Simulation summary

a-HfO2 (6.7 OH/nm²), reaction O-H* + Hf(OtBu)4 → O-Hf(OtBu)3* + tBuOH (Hf(OtBu)4 = tetrakis(tert-butoxo)hafnium) at a full inhibitor layer of acetylacetone (enol) (bound by Hacac + OH* → C5H7O2* + H2O; 3.3 per nm²), surface cell area 1.19 nm², p = 10 Pa / transition-state theory on ωB97M-V//r2SCAN+rVV10 (remark: not checked against measurements; crowded by its periodic images; from a constrained structure, not a true saddle; one patch of a glass that a learned potential made; the final products' energy is unknown; with estimated vibrations) / log10(net TOF / s⁻¹) at 150 °C, without competing reactions: -44.4 / log10(net TOF / s⁻¹) at 250 °C, without competing reactions: -37.5 / log10(net TOF / s⁻¹) at 350 °C, without competing reactions: -32.8
Ti(CH3CH(CH3)OH)(CH3CH(CH3)O)(NH2) adsorbed on N/Ti-terminated TiN(100) / RPBE//rev-vdW-DF2 (remark: the same calculation in rev-vdW-DF2 missed its lab check) / ΔE_form, energy zero set by solid Ti and CH4, H2O, NH3 and H2 gases: 3.79 eV
gas-phase dissociative ionization e⁻ + SnMe(OH) → SnMe⁺ + OH + 2 e⁻ / PBE0-D3(BJ)//ωB97X-D3(BJ) (remark: not checked against measurements) / thermochemical threshold at 0 K: 10.59 eV
clean RuAl(110), surface Ru atom (bonded to 6 Al and 4 Ru, and to N and Ta of the adsorbate; 0.3 Å above the adsorbate-free surface's top heavy atom; one of 2 alike) beside reacted Ta(NMe2)5 (split into C8H24N4Ta (on Al and Ru), C2H5N (on Al and Ru) and H (on Ru)), θ = 1.00 nm⁻² / r2SCAN ΔSCF on r2SCAN+rVV10 geometries (remark: its lab check passed, but had no case like this; other products may be lower) / binding energy offset of the ruthenium 3d5/2 photoemission peak from the substrate's own peak: 0.50 eV / Ru 3d5/2 initial-state shift vs. the substrate line: 0.48 eV / final-state (screening) contribution to the Ru 3d5/2 binding energy shift from the substrate line: 0.02 eV
low-density amorphous structure of InGaZnO4 at 5.53 grams per cubic centimetre, Zn atom (bonded to 5 O at 1.99 to 2.37 Å), pristine structure from quench run 8 / r2SCAN with semicore states (remark: such values missed their lab check; a learned potential made the glass; the sign means little, as η is near 1) / nuclear quadrupole coupling constant C_Q of ⁶⁷Zn: -15.6 MHz
hydroxylated α-Al2O3(0001), with 15.3 bridging OH per nm², C atom (bonded to 3 H and Al) of intact adsorbed AlMe, coverage 0.73 per nm² / r2SCAN ΔSCF on r2SCAN+rVV10 geometries (remark: its lab check passed, but had no case like this; at best metastable, as a reacted form is lower; a bond of the surface opens) / C 1s core-electron binding energy (CEBE) from the adsorbate-free substrate's vacuum level on a scale anchored to one measured line: 286.70 eV
*AlH3Br → *AlH3 + *Br on Al3Ti(110) (Al-terminated) / rev-vdW-DF2 / Al–Br distance in the transition state, breaking bond: 2.77 Å / TS imaginary mode frequency with a frozen slab (absolute value): 171 cm-1 / net atomic Bader charges summed over the adsorbate in the transition state: -1.66 e / E_ZPE(TS) − E_ZPE(IS): -0.02 eV
gas-phase reaction TaCl5 + H2O → TaCl4(OH) + HCl / PBE0-D3(BJ) / magnitude of the imaginary frequency at the transition state: 512 cm-1 / d(O-H) of the breaking bond in the transition state: 1.416 Å / d(Ta-Cl) of the breaking bond in the transition state: 2.762 Å / r‡(Cl···H), forming: 1.417 Å / r‡(Ta···O), forming: 2.017 Å
gas-phase reaction ZnF → Zn + F / r2SCAN-D4//PBE0-D3(BJ) / bond dissociation enthalpy, ΔH_298: 307.2 kJ/mol
[Ru(C2H7NO)(H2O)4]²⁺ in aqueous solution, octahedral, singlet, ligand bound by 1 alcohol OH and 1 amine N, protonated at coordinated alcohol O; ligand, in any protonation state: ethanolamine / B3LYP-D4/C-PCM with no outer waters / highest vibrational wavenumber in the harmonic approximation: 3812 cm-1
polar Pca2₁ phase of HfO2 with 6.25 cat.% Si, stress-free boundary conditions, one quasirandom Hf30Si2O64 simulation cell, whole-cell polarization switching that swaps polar and spacer layers / DFT (r2SCAN) (remark: the same calculation in r2SCAN+rVV10 missed its lab check; real films switch at far lower fields) / ideal coercive field from the steepest point of the switching energy profile, forward: 10.5 MV/cm / intrinsic coercive field from max. dE/dP along the path, backward switching: 10.5 MV/cm
thermal ALD of Rh on Rh(111) from Rh(MeCp)(chd), then H2, doses: 10 Pa for 2 s then 100 Pa for 10 s, with 5 s purges, chd: 1,3-cyclohexadiene / a mean-field microkinetic model on rev-vdW-DF2 (worse than guessing on published processes) (remark: this model missed its lab check; the model has no sink for the precursor's carbon, so any that stays limits growth; no growth of Rh, with solid C favoured; that may be false, as this functional puts deposition too far uphill) / net per-cycle Rh growth at 100 °C: 0.00 atoms/nm² / net per-cycle Rh growth at 200 °C: 0.00 atoms/nm²